| formula | system | theory | remark | result |
|---|---|---|---|---|
| α-cristobalite SiO2(101) surface with 4.9 single silanol groups per nm² | band of the O-H stretch of OH bonded to Si (one mode per cell) at the reacting site before the step O-SiH3* + H2O → O-SiH2(OH)* + H2 (earlier: SiH3(NiPr2) binds at O-H and loses NiPr2 as HNiPr2), slab model with a cell area of 1.6 nm² | PBEsol | not checked against measurements | IIR per cell (E ⊥ surface) 69 km/mol |
| clean Si(100)-p(2×2) with buckled dimers | band of the antisymmetric deformation of CH3 bonded to C (mixed with the antisymmetric deformation of CH3 bonded to N; scissor of CH2 bonded to C and N; 8 modes per cell) at the reacting site after the step Hf(NEtMe)4 → Hf(NEtMe)3* + NEtMe*, slab model with a cell area of 1.2 nm² | PBEsol | not checked against measurements; the product may have lower forms; rough, from few k-points | IR band intensity per simulation cell (sum over both field directions parallel to the surface) 95 km/mol |
| (0001)-oriented β-Si3N4 with 6.0 NH2 and 6.0 NH surface species per nm² | band of the Mo-N stretch of NH2 bonded to Mo (one mode per cell) at the reacting site after the step N-MoF5* + NH3 → N-MoF4(NH2)* + HF (earlier: MoF6 binds at N-H and loses F as HF; one surface proton had also moved), slab model with a cell area of 1.5 nm² | PBEsol | not checked against measurements; the product may have lower forms; less sure, as it couples to atoms that were held | IIR per cell (E ⊥ surface) 42 km/mol |
| AlN(10-10), with one NH2 on each top Al and one H on each top N | band of the N-H stretch of weakly hydrogen-bonded NH bonded to Al and Si (one mode per cell) at the reacting site after the step N-H* + SiMe3(NMe2) → N-SiMe3* + HNMe2, 0.9 nm² cell | PBEsol | not checked against measurements; the product may have lower forms; rough, from few k-points | IR band intensity per simulation cell (sum over both field directions parallel to the surface) 180 km/mol |
| H-terminated Ge(110) (apart from the reaction site) | band of the Ge-H stretch of GeH bonded to three Ge (2 modes per cell) at the reacting site before the step H2S(g) → SH* + H* (at two bonded surface atoms (bare Ge and bare Ge)), slab model with a cell area of 1.4 nm² | rev-vdW-DF2 | not checked against measurements | IIR per cell (E ⊥ surface) 31 km/mol |
| clean Si0.5Ge0.5(001)-2×1 | band of the rock of AsH2 bonded to Si (one mode per cell) at the reacting site after the step AsH3(g) → AsH2* + H* (at the two atoms of one dimer (bare Si and bare Si)), slab model with a cell area of 2.5 nm² | PBEsol | not checked against measurements; the product may have lower forms; rough, from few k-points | IR band intensity per simulation cell (sum over both field directions parallel to the surface) 64 km/mol |
| hydroxylated α-Al2O3(0001), with 15.3 bridging OH per nm² | band of the bend of OH bonded to two Al (the 2nd highest in wavenumber of 3 such; 2 modes per cell) at the reacting site before the step O-H* + MoCl5 → O-MoCl4* + HCl, 1.4 nm² cell | PBEsol | not checked against measurements; less sure, as it couples to atoms that were held | IIR per cell (E ⊥ surface) 1.6 km/mol |
| hydroxylated (-111)-oriented monoclinic HfO2 surface with 2.3 × 10¹⁴ terminal and 2.3 × 10¹⁴ bridging OH per cm² | band of the O-H stretch of OH bonded to Hf (3 modes per cell) at the reacting site before the step O-H* + HfI4 → O-HfI3* + HI, slab model with a cell area of 1.3 nm² | PBEsol | not checked against measurements; rough, from few k-points | IR band intensity per simulation cell (sum over both field directions parallel to the surface) 29 km/mol |